{"compound": "In2SiO5", "space_group": "Cmcm", "method": "DD-RSH-CAM+SOC", "calculated energy gap [eV]": 4.93}
{"compound": "Cu1 O3 Ru1", "space_group": "Pmmm", "method": "r2SCAN+rVV10", "calculated energy gap [eV]": 0.00}